First-principles data

Calculations on a surface Hf atom (bonded to 6 O, and to C of the adsorbate; 1.4 Å below the adsorbate-free surface's top heavy atom) beside intact adsorbed Ru(EtCp)2 on HfO2(-111) (monoclinic, clean surface) (areal coverage of 0.76 per square nanometer) with PBEsol ΔSCF on r2SCAN+rVV10 geometries (remark: its lab check passed, but had no case like this; its calibration, in a metal, may not carry over; less sure for a transition metal in a compound) yield a Hf 4f7/2 binding energy (referenced to the vacuum level of the adsorbate-free surface, calibrated to one measured line) of 21.28 eV.